Crystal  Space group  System  Theory  Remark  Result
RuAl6Si2  P31m  neutral Al-on-Si antisite, 27-atom cell  HSE06  -  density of states within about 0.4 eV of the Fermi level 0.253 states/eV per atom
intermetallic V$_2$MnRu$_3$  P4/mmm, tetragonal  -  HSE06  not the ground state  density of states within about 0.2 eV of the Fermi level 0.302 states/eV per atom; spin polarisation near the Fermi level 68.08 %; largest spin moment on one atom 4.238 μB